Calculated properties

Crystal & Symmetry & Theory & Remark & E_form [eV per atom] \\
\hline
Al4N3P & Cm & DFT (r2SCAN) & - & -1.15 \\
In5Fe2Zr & I4/mmm & DFT (r2SCAN) & doubtful: it includes the strain energy of another functional's geometry & -0.01 \\
ZnIr3Mo2 & P4/mmm & vdW-DF-cx & doubtful: it includes the strain energy of another functional's geometry & -0.33 \\
MnV2 & I4/mmm & OFR2 & - & -0.26 \\
GaRhLa & P-62m & MACE-MPA-0 (machine-learned potential) & - & -0.85 \\
Cd4Hg2S2Te3Se & Cm & PET-OMat-S+D3(BJ) (machine-learned potential) & - & -0.35 \\
SnGe2SSe2 & Imm2 & SOGGA11 & doubtful: it relaxed to a cell whose proportions differ from the given one's by over 8% & -0.21 \\
BiSnTe3 & P21/m & DFT (LDA) & doubtful: it includes the strain energy of another functional's geometry & -0.19 \\
SnZnNa2Se4 & I-42m & DFT-PBEsol & - & -0.72 \\
MgRb2Br2Cl2 & I4/mmm & hybrid DFT (HSE06) & - & -1.98 \\
Tm3PbB & Pm-3m & DFT-PBEsol & - & -0.28 \\
NiAuBa2Sb2 & P-6m2 & DFT-PBEsol & - & -0.75 \\